DFT results

* Ca₂Pt₂GaGe₃ [Cm, no. 8]: r2SCAN states at the Fermi level per eV per atom of its element (Ca 3d) 0.25, states at the Fermi level per eV per atom of its element (Pt 5d) 0.23, states at the Fermi level per eV per atom of its element (Ga 4s) 0.11, states at the Fermi level per eV per atom of its element (Ga 4p) 0.28, states at the Fermi level per eV per atom of its element (Ge 4s) 0.079, states at the Fermi level per eV per atom of its element (Ge 4p) 0.32
* Sr2Pt4Al3Sn [P-4m2]: r2SCAN states at the Fermi level per eV per atom of its element (Sr 4d) 0.41, states at the Fermi level per eV per atom of its element (Pt 5d) 0.27, states at the Fermi level per eV per atom of its element (Al 3p) 0.39, states at the Fermi level per eV per atom of its element (Sn 5s) 0.035, states at the Fermi level per eV per atom of its element (Sn 5p) 0.61
* La₃Hf [I4/mmm, no. 139]: r2SCAN states at the Fermi level per eV per atom of its element (Hf 5d) 1.53, states at the Fermi level per eV per atom of its element (La 5d) 0.82, states at the Fermi level per eV per atom of its element (La 4f) 0.13
* La₂MgNi₂Al₃ [Cm, no. 8]: r2SCAN states at the Fermi level per eV per atom of its element (La 5d) 1.25, states at the Fermi level per eV per atom of its element (La 4f) 0.088, states at the Fermi level per eV per atom of its element (Ni 3d) 0.41, states at the Fermi level per eV per atom of its element (Al 3p) 0.56
* LaYGa₂ [P4/mmm, no. 123]: r2SCAN states at the Fermi level per eV per atom of its element (La 5d) 0.56, states at the Fermi level per eV per atom of its element (La 4f) 0.12, states at the Fermi level per eV per atom of its element (Y 4d) 0.46, states at the Fermi level per eV per atom of its element (Ga 4s) 0.050, states at the Fermi level per eV per atom of its element (Ga 4p) 0.29
* Ge₄P₃ [R3̄m, no. 166]: r²SCAN+rVV10 states at the Fermi level per eV per atom of its element (Ge 4s) 0.074, states at the Fermi level per eV per atom of its element (Ge 4p) 0.16, states at the Fermi level per eV per atom of its element (P 3p) 0.18
* Ca₃ScAl₈ [R3m, no. 160]: r2SCAN states at the Fermi level per eV per atom of its element (Ca 3d) 0.38, states at the Fermi level per eV per atom of its element (Sc 3d) 0.98, states at the Fermi level per eV per atom of its element (Al 3p) 0.28
* Sc₅Al₄ [P6₃/mcm, no. 193]: r2SCAN states at the Fermi level per eV per atom of its element (Sc 3d) 1.13, states at the Fermi level per eV per atom of its element (Al 3p) 0.30